DFT results

According to PET-OMAD-S (machine-learned potential), Pb$_2$Zn$_3$HgTe$_6$ (space group C2/m) has an enthalpy of formation of -0.20 eV atom⁻¹.
According to r2SCAN, Ca$_3$Au$_2$AgIn$_3$ (space group P-62m) has an enthalpy of formation of -0.66 eV atom⁻¹.
According to PBEsol, La$_2$NiLiSn$_4$ (space group Amm2) has an enthalpy of formation of -0.69 eV atom⁻¹.
According to vdW-DF3-opt1, Nb$_5$S$_2$ (space group I4/mmm) has an enthalpy of formation of -0.66 eV atom⁻¹.